First-principles data

gaseous HfCp(NH2), name: amido(cyclopentadienyl)hafnium | B2GP-PLYP-D3(BJ)//ωB97X-D3(BJ) (remark: not checked against measurements) | vertical IE 6.15 eV | adiabatic ionisation energy 5.89 eV
gaseous SiHCl2, name: dichlorosilyl radical | r²SCAN-D4//ωB97X-D3(BJ) (remark: not checked against measurements) | vertical IE 8.99 eV | vertical electron affinity 1.25 eV | vertical electron detachment energy of the anion 2.82 eV
gaseous BH2(OMe), name: methoxyborane | B2GP-PLYP-D3(BJ)//ωB97X-D3(BJ) (remark: not checked against measurements) | vertical IE 11.47 eV | adiabatic ionisation energy 10.34 eV
gaseous InH3(SMe2), name: (dimethyl sulfide)trihydridoindium | ωB97M-V//ωB97X-D3(BJ) (remark: not checked against measurements) | vertical IE 9.65 eV | adiabatic electron affinity (optimised anion fragmented but still loosely held together) 0.27 eV | E(neutral) − E(anion) at the optimised anion geometry (weakly bound fragments) 3.82 eV
gaseous MeCp, name: methylcyclopentadienyl radical | B2GP-PLYP-D3(BJ)//ωB97X-D3(BJ) (remark: not checked against measurements) | vertical IE 8.08 eV | vertical electron affinity 1.45 eV | vertical electron detachment energy of the anion 1.85 eV
gaseous Hf(NEtMe)4, name: tetrakis(ethylmethylamido)hafnium (TEMAH) | r²SCAN-D4//ωB97X-D3(BJ) (remark: not checked against measurements) | vertical IE 6.58 eV | adiabatic ionisation energy 6.50 eV
gaseous Sn(NMe2)4, name: tetrakis(dimethylamido)tin (TDMASn) | ωB97M-V//ωB97X-D3(BJ) (remark: not checked against measurements) | vertical IE 7.66 eV | adiabatic ionisation energy 7.07 eV | AEA 0.26 eV | vertical electron detachment energy of the anion 1.60 eV
gaseous Se(CF3)2, name: bis(trifluoromethyl)selenium | r²SCAN-D4//ωB97X-D3(BJ) (remark: this method's mean absolute error is over its lab check's limit) | vertical IE 10.30 eV
gaseous Mo(OMe)4, name: tetramethoxomolybdenum | PBE0-D3(BJ)//ωB97X-D3(BJ) (remark: not checked against measurements; a ground state's spin is unsure) | vertical IE 6.40 eV | adiabatic ionisation energy 5.95 eV | AEA 0.90 eV | vertical electron detachment energy of the anion 2.15 eV
gaseous AsBr, name: arsenic monobromide | CCSD(T)//ωB97X-D3(BJ) (remark: not checked against measurements) | vertical IE 8.80 eV | adiabatic ionisation energy 8.74 eV | vertical electron affinity 1.23 eV | AEA 1.38 eV | vertical electron detachment energy of the anion 1.45 eV
gaseous WI3, name: tungsten triiodide | B2GP-PLYP-D3(BJ)//ωB97X-D3(BJ) (remark: not checked against measurements) | vertical IE 7.41 eV | AEA 2.21 eV
gaseous TaFCl3, name: trichlorofluorotantalum | B2GP-PLYP-D3(BJ)//ωB97X-D3(BJ) (remark: not checked against measurements) | vertical IE 7.76 eV | adiabatic ionisation energy 7.14 eV | vertical electron affinity 1.13 eV | AEA 1.85 eV | vertical electron detachment energy of the anion 2.74 eV
gaseous THF, name: tetrahydrofuran | ωB97M-V//ωB97X-D3(BJ) | vertical IE 9.46 eV | adiabatic ionisation energy 9.22 eV
gaseous Bi(NH2)3, name: triamidobismuth | ωB97M-V//ωB97X-D3(BJ) (remark: not checked against measurements) | vertical IE 8.51 eV | adiabatic ionisation energy 8.14 eV
gaseous OF, name: oxygen monofluoride | CCSD(T)//ωB97X-D3(BJ) (remark: not checked against measurements) | vertical IE 12.89 eV | vertical electron affinity 1.76 eV | vertical electron detachment energy of the anion 2.48 eV
gaseous CdH2, name: cadmium dihydride | ωB97M-V//ωB97X-D3(BJ) (remark: not checked against measurements) | vertical IE 10.53 eV | adiabatic ionisation energy 10.21 eV